Relaxed structures from a DFT study of atomic H adsorbed on Ir(211) precovered with 5.5 O per nm²

They can include metastable forms and reference structures, such as a clean host or a free molecule. Learned potentials proposed many of the starting structures, and made any amorphous part.

A slab (HIr72O6), relaxed in rev-vdW-DF2 with the first 36 atoms held:
79
Lattice="10.5678 0 0 -2.1136 10.3543 0 0 0 22.5" pbc="T T F"
Ir 9.511 0.863 6
Ir 7.397 2.589 6
Ir 5.284 4.314 6
Ir 3.17 6.04 6
Ir 1.057 7.766 6
Ir -1.057 9.492 6
Ir 3.523 0 6.788
Ir 1.409 1.726 6.788
Ir -0.705 3.451 6.788
Ir 7.75 5.177 6.788
Ir 5.636 6.903 6.788
Ir 3.523 8.629 6.788
Ir 5.988 0.863 7.575
Ir 3.875 2.589 7.575
Ir 1.761 4.314 7.575
Ir -0.352 6.04 7.575
Ir 8.102 7.766 7.575
Ir 5.988 9.492 7.575
Ir 0 0 8.363
Ir 8.454 1.726 8.363
Ir 6.341 3.451 8.363
Ir 4.227 5.177 8.363
Ir 2.114 6.903 8.363
Ir 0 8.629 8.363
Ir 2.466 0.863 9.151
Ir 0.352 2.589 9.151
Ir 8.806 4.314 9.151
Ir 6.693 6.04 9.151
Ir 4.579 7.766 9.151
Ir 2.466 9.492 9.151
Ir 7.045 0 9.938
Ir 4.932 1.726 9.938
Ir 2.818 3.451 9.938
Ir 0.705 5.177 9.938
Ir -1.409 6.903 9.938
Ir 7.045 8.629 9.938
Ir 9.498 0.85 10.693
Ir 7.39 2.577 10.703
Ir 5.263 4.302 10.716
Ir 3.157 6.019 10.712
Ir 1.031 7.749 10.705
Ir -1.062 9.47 10.718
Ir 5.632 6.9 11.445
Ir 1.406 10.35 11.435
Ir 1.398 1.698 11.478
Ir 9.856 3.433 11.477
Ir 7.722 5.156 11.48
Ir 3.507 8.607 11.498
Ir 5.99 0.861 12.275
Ir 3.864 2.588 12.295
Ir 1.784 4.323 12.3
Ir -0.34 6.057 12.289
Ir 8.107 7.774 12.258
Ir 5.998 9.506 12.295
Ir 10.539 0.034 13.096
Ir 8.475 1.742 13.099
Ir 6.36 3.411 13.085
Ir 2.108 6.906 13.07
Ir 4.203 5.171 13.165
Ir -0.01 8.608 13.184
Ir 2.432 0.835 13.797
Ir 0.346 2.564 13.771
Ir 8.818 4.349 13.784
Ir 6.665 5.987 13.801
Ir 4.59 7.836 13.849
Ir 2.452 9.468 13.813
Ir 2.848 3.336 14.648
Ir 0.588 5.197 14.611
Ir 9.115 6.805 14.608
Ir 7.075 8.686 14.628
Ir 4.94 10.345 14.618
Ir 4.979 1.806 14.673
O 4.916 6.105 14.875
O 0.722 9.519 14.909
H 6.332 9.9 15.68
O 1.875 4.635 15.831
O 8.318 7.925 15.918
O 6.3 1.099 15.954
O 4.01 2.744 16.071

A slab (HIr72O6), relaxed in rev-vdW-DF2 with the first 36 atoms held:
79
Lattice="10.5678 0 0 -2.1136 10.3543 0 0 0 22.5" pbc="T T F"
Ir 9.511 0.863 6
Ir 7.397 2.589 6
Ir 5.284 4.314 6
Ir 3.17 6.04 6
Ir 1.057 7.766 6
Ir -1.057 9.492 6
Ir 3.523 0 6.788
Ir 1.409 1.726 6.788
Ir -0.705 3.451 6.788
Ir 7.75 5.177 6.788
Ir 5.636 6.903 6.788
Ir 3.523 8.629 6.788
Ir 5.988 0.863 7.575
Ir 3.875 2.589 7.575
Ir 1.761 4.314 7.575
Ir -0.352 6.04 7.575
Ir 8.102 7.766 7.575
Ir 5.988 9.492 7.575
Ir 0 0 8.363
Ir 8.454 1.726 8.363
Ir 6.341 3.451 8.363
Ir 4.227 5.177 8.363
Ir 2.114 6.903 8.363
Ir 0 8.629 8.363
Ir 2.466 0.863 9.151
Ir 0.352 2.589 9.151
Ir 8.806 4.314 9.151
Ir 6.693 6.04 9.151
Ir 4.579 7.766 9.151
Ir 2.466 9.492 9.151
Ir 7.045 0 9.938
Ir 4.932 1.726 9.938
Ir 2.818 3.451 9.938
Ir 0.705 5.177 9.938
Ir -1.409 6.903 9.938
Ir 7.045 8.629 9.938
Ir 9.5 0.844 10.703
Ir 7.388 2.579 10.715
Ir 5.275 4.298 10.705
Ir 3.152 6.022 10.702
Ir 1.03 7.746 10.712
Ir -1.066 9.471 10.727
Ir 1.406 10.347 11.432
Ir 1.413 1.712 11.465
Ir 9.847 3.433 11.47
Ir 7.721 5.169 11.491
Ir 5.624 6.885 11.475
Ir 3.509 8.604 11.499
Ir 5.984 0.87 12.279
Ir 3.86 2.581 12.292
Ir 1.775 4.319 12.282
Ir -0.339 6.064 12.302
Ir 8.108 7.78 12.26
Ir 5.999 9.511 12.283
Ir 10.533 0.022 13.135
Ir 8.472 1.729 13.103
Ir 6.35 3.451 13.109
Ir 4.203 5.166 13.073
Ir 2.146 6.89 13.082
Ir -0.002 8.624 13.177
Ir 2.437 0.848 13.797
Ir 0.35 2.553 13.761
Ir 8.817 4.35 13.779
Ir 6.637 5.971 13.847
Ir 4.572 7.804 13.848
Ir 2.461 9.457 13.801
Ir 7.037 0.049 14.623
Ir 2.867 3.411 14.648
Ir 0.621 5.148 14.589
Ir -1.374 6.782 14.622
Ir 7.004 8.7 14.609
Ir 4.976 1.822 14.674
O 0.729 9.531 14.901
O 5.753 7.042 15.314
H 6.327 9.95 15.666
O 8.454 8.02 15.795
O 1.869 4.635 15.882
O 6.241 1.09 15.987
O 4.012 2.791 16.062

A slab (HIr72O6), relaxed in rev-vdW-DF2 with the first 36 atoms held:
79
Lattice="10.5678 0 0 -2.1136 10.3543 0 0 0 22.5" pbc="T T F"
Ir 9.511 0.863 6
Ir 7.397 2.589 6
Ir 5.284 4.314 6
Ir 3.17 6.04 6
Ir 1.057 7.766 6
Ir -1.057 9.492 6
Ir 3.523 0 6.788
Ir 1.409 1.726 6.788
Ir -0.705 3.451 6.788
Ir 7.75 5.177 6.788
Ir 5.636 6.903 6.788
Ir 3.523 8.629 6.788
Ir 5.988 0.863 7.575
Ir 3.875 2.589 7.575
Ir 1.761 4.314 7.575
Ir -0.352 6.04 7.575
Ir 8.102 7.766 7.575
Ir 5.988 9.492 7.575
Ir 0 0 8.363
Ir 8.454 1.726 8.363
Ir 6.341 3.451 8.363
Ir 4.227 5.177 8.363
Ir 2.114 6.903 8.363
Ir 0 8.629 8.363
Ir 2.466 0.863 9.151
Ir 0.352 2.589 9.151
Ir 8.806 4.314 9.151
Ir 6.693 6.04 9.151
Ir 4.579 7.766 9.151
Ir 2.466 9.492 9.151
Ir 7.045 0 9.938
Ir 4.932 1.726 9.938
Ir 2.818 3.451 9.938
Ir 0.705 5.177 9.938
Ir -1.409 6.903 9.938
Ir 7.045 8.629 9.938
Ir 9.499 0.845 10.733
Ir 7.389 2.572 10.704
Ir 5.278 4.302 10.718
Ir 3.163 6.025 10.706
Ir 1.047 7.758 10.697
Ir -1.081 9.472 10.712
Ir 1.4 1.722 11.435
Ir 9.862 3.434 11.478
Ir 7.736 5.154 11.477
Ir 5.616 6.887 11.494
Ir 3.512 8.606 11.478
Ir 1.394 10.33 11.5
Ir 6 0.881 12.276
Ir 3.866 2.605 12.279
Ir 1.742 4.306 12.292
Ir -0.344 6.035 12.274
Ir 8.115 7.786 12.308
Ir 5.998 9.498 12.252
Ir 8.416 1.734 13.123
Ir 6.351 3.449 13.095
Ir 4.238 5.183 13.112
Ir 2.084 6.885 13.072
Ir 0.031 8.608 13.075
Ir -2.108 10.349 13.177
Ir 2.462 0.827 13.802
Ir 0.339 2.563 13.801
Ir 8.8 4.271 13.826
Ir 6.7 6.081 13.784
Ir 4.526 7.702 13.849
Ir 2.462 9.527 13.845
Ir 6.968 0.106 14.604
Ir 4.921 1.728 14.587
Ir 9.097 6.874 14.584
Ir 7.108 8.507 14.632
Ir 2.84 3.571 14.666
Ir 0.766 5.165 14.656
O 0.724 0.893 14.909
H 8.484 3.848 15.34
O 3.646 8.787 15.32
O 6.301 9.797 15.723
O 4.195 2.801 15.927
O -0.221 6.403 15.889
O 1.893 4.501 16.076

A slab (HIr72O6), relaxed in rev-vdW-DF2 with the first 36 atoms held:
79
Lattice="10.5678 0 0 -2.1136 10.3543 0 0 0 22.5" pbc="T T F"
Ir 9.511 0.863 6
Ir 7.397 2.589 6
Ir 5.284 4.314 6
Ir 3.17 6.04 6
Ir 1.057 7.766 6
Ir -1.057 9.492 6
Ir 3.523 0 6.788
Ir 1.409 1.726 6.788
Ir -0.705 3.451 6.788
Ir 7.75 5.177 6.788
Ir 5.636 6.903 6.788
Ir 3.523 8.629 6.788
Ir 5.988 0.863 7.575
Ir 3.875 2.589 7.575
Ir 1.761 4.314 7.575
Ir -0.352 6.04 7.575
Ir 8.102 7.766 7.575
Ir 5.988 9.492 7.575
Ir 0 0 8.363
Ir 8.454 1.726 8.363
Ir 6.341 3.451 8.363
Ir 4.227 5.177 8.363
Ir 2.114 6.903 8.363
Ir 0 8.629 8.363
Ir 2.466 0.863 9.151
Ir 0.352 2.589 9.151
Ir 8.806 4.314 9.151
Ir 6.693 6.04 9.151
Ir 4.579 7.766 9.151
Ir 2.466 9.492 9.151
Ir 7.045 0 9.938
Ir 4.932 1.726 9.938
Ir 2.818 3.451 9.938
Ir 0.705 5.177 9.938
Ir -1.409 6.903 9.938
Ir 7.045 8.629 9.938
Ir 9.498 0.845 10.712
Ir 7.383 2.57 10.697
Ir 5.255 4.301 10.718
Ir 3.159 6.009 10.713
Ir 1.045 7.747 10.699
Ir -1.071 9.474 10.706
Ir 5.633 6.899 11.437
Ir 1.39 1.705 11.469
Ir 9.848 3.434 11.472
Ir 7.722 5.165 11.482
Ir 3.516 8.601 11.48
Ir 1.397 10.335 11.47
Ir 5.998 0.872 12.29
Ir 3.883 2.595 12.279
Ir 1.787 4.337 12.309
Ir -0.342 6.053 12.274
Ir 8.103 7.76 12.293
Ir 5.989 9.498 12.295
Ir 0.003 0.005 13.105
Ir 8.469 1.734 13.105
Ir 6.363 3.428 13.091
Ir 2.1 6.931 13.086
Ir 0.01 8.635 13.108
Ir 4.221 5.183 13.181
Ir 2.449 0.817 13.763
Ir 0.369 2.625 13.785
Ir 8.771 4.301 13.764
Ir 6.704 6.015 13.809
Ir 4.562 7.784 13.808
Ir 2.465 9.49 13.766
Ir 2.752 3.389 14.621
Ir 0.69 5.133 14.621
Ir 7.043 0.013 14.656
Ir 4.922 1.718 14.655
Ir -1.412 6.916 14.656
Ir 7.127 8.685 14.657
O 4.976 6.095 14.897
H 1.993 4.598 15.704
O 6.157 1.084 16.001
O 3.968 2.806 15.969
O -0.104 6.232 15.951
O 8.3 7.976 16.027
O 6.192 9.749 15.977

A slab (HIr72O6), relaxed in rev-vdW-DF2 with the first 36 atoms held:
79
Lattice="10.5678 0 0 -2.1136 10.3543 0 0 0 22.5" pbc="T T F"
Ir 9.511 0.863 6
Ir 7.397 2.589 6
Ir 5.284 4.314 6
Ir 3.17 6.04 6
Ir 1.057 7.766 6
Ir -1.057 9.492 6
Ir 3.523 0 6.788
Ir 1.409 1.726 6.788
Ir -0.705 3.451 6.788
Ir 7.75 5.177 6.788
Ir 5.636 6.903 6.788
Ir 3.523 8.629 6.788
Ir 5.988 0.863 7.575
Ir 3.875 2.589 7.575
Ir 1.761 4.314 7.575
Ir -0.352 6.04 7.575
Ir 8.102 7.766 7.575
Ir 5.988 9.492 7.575
Ir 0 0 8.363
Ir 8.454 1.726 8.363
Ir 6.341 3.451 8.363
Ir 4.227 5.177 8.363
Ir 2.114 6.903 8.363
Ir 0 8.629 8.363
Ir 2.466 0.863 9.151
Ir 0.352 2.589 9.151
Ir 8.806 4.314 9.151
Ir 6.693 6.04 9.151
Ir 4.579 7.766 9.151
Ir 2.466 9.492 9.151
Ir 7.045 0 9.938
Ir 4.932 1.726 9.938
Ir 2.818 3.451 9.938
Ir 0.705 5.177 9.938
Ir -1.409 6.903 9.938
Ir 7.045 8.629 9.938
Ir 9.494 0.842 10.706
Ir 7.381 2.569 10.701
Ir 5.267 4.293 10.706
Ir 3.149 6.018 10.704
Ir 1.039 7.744 10.714
Ir -1.074 9.467 10.704
Ir 1.395 1.705 11.464
Ir 9.845 3.433 11.468
Ir 7.735 5.156 11.468
Ir 5.619 6.885 11.464
Ir 3.504 8.609 11.471
Ir 1.394 10.333 11.471
Ir 6.001 0.878 12.283
Ir 3.887 2.598 12.29
Ir 1.766 4.327 12.291
Ir -0.345 6.048 12.298
Ir 8.113 7.773 12.291
Ir 5.995 9.506 12.29
Ir 0.009 0.012 13.105
Ir 8.464 1.737 13.104
Ir 6.35 3.463 13.104
Ir 4.237 5.188 13.105
Ir 2.145 6.883 13.13
Ir -0.026 8.655 13.13
Ir 2.457 0.883 13.772
Ir 0.341 2.574 13.763
Ir 8.803 4.31 13.769
Ir 6.681 6.026 13.763
Ir 4.601 7.761 13.772
Ir 2.49 9.521 13.794
H 1.355 8.129 14.324
Ir 7.045 0.01 14.649
Ir 4.941 1.728 14.649
Ir 0.719 5.11 14.645
Ir 9.09 6.904 14.645
Ir 2.802 3.456 14.65
Ir 7.053 8.614 14.65
O -0.167 6.267 15.912
O 6.149 1.06 16.002
O 4.065 2.815 15.97
O 1.892 4.458 16.033
O 8.216 7.922 16.033
O 6.172 9.724 15.97

A slab (Ir72O6), relaxed in rev-vdW-DF2 with the first 36 atoms held:
78
Lattice="10.5678 0 0 -2.1136 10.3543 0 0 0 22.5" pbc="T T F"
Ir 9.511 0.863 6
Ir 7.397 2.589 6
Ir 5.284 4.314 6
Ir 3.17 6.04 6
Ir 1.057 7.766 6
Ir -1.057 9.492 6
Ir 3.523 0 6.788
Ir 1.409 1.726 6.788
Ir -0.705 3.451 6.788
Ir 7.75 5.177 6.788
Ir 5.636 6.903 6.788
Ir 3.523 8.629 6.788
Ir 5.988 0.863 7.575
Ir 3.875 2.589 7.575
Ir 1.761 4.314 7.575
Ir -0.352 6.04 7.575
Ir 8.102 7.766 7.575
Ir 5.988 9.492 7.575
Ir 0 0 8.363
Ir 8.454 1.726 8.363
Ir 6.341 3.451 8.363
Ir 4.227 5.177 8.363
Ir 2.114 6.903 8.363
Ir 0 8.629 8.363
Ir 2.466 0.863 9.151
Ir 0.352 2.589 9.151
Ir 8.806 4.314 9.151
Ir 6.693 6.04 9.151
Ir 4.579 7.766 9.151
Ir 2.466 9.492 9.151
Ir 7.045 0 9.938
Ir 4.932 1.726 9.938
Ir 2.818 3.451 9.938
Ir 0.705 5.177 9.938
Ir -1.409 6.903 9.938
Ir 7.045 8.629 9.938
Ir 9.499 0.845 10.702
Ir 7.388 2.578 10.714
Ir 5.276 4.299 10.706
Ir 3.154 6.025 10.7
Ir 1.032 7.746 10.712
Ir -1.067 9.473 10.728
Ir 1.404 10.346 11.434
Ir 1.412 1.712 11.463
Ir 9.848 3.432 11.468
Ir 7.724 5.168 11.491
Ir 5.625 6.883 11.477
Ir 3.508 8.605 11.498
Ir 5.981 0.88 12.279
Ir 3.861 2.579 12.292
Ir 1.777 4.318 12.277
Ir -0.341 6.066 12.307
Ir 8.11 7.775 12.252
Ir 6.001 9.513 12.277
Ir 10.528 0.02 13.141
Ir 8.471 1.728 13.105
Ir 6.353 3.457 13.112
Ir 4.2 5.164 13.071
Ir 2.145 6.888 13.081
Ir 0 8.626 13.175
Ir 2.433 0.846 13.8
Ir 0.349 2.547 13.761
Ir 8.815 4.346 13.779
Ir 6.64 5.977 13.85
Ir 4.573 7.809 13.846
Ir 2.46 9.458 13.804
Ir 7.034 0.009 14.587
Ir 0.633 5.129 14.581
Ir -1.348 6.774 14.63
Ir 6.97 8.74 14.605
Ir 4.956 1.849 14.663
Ir 2.864 3.42 14.657
O 0.724 9.532 14.903
O 5.76 7.065 15.317
O 8.416 8.068 15.719
O 6.305 1.077 15.93
O 1.858 4.625 15.899
O 4.007 2.777 16.074
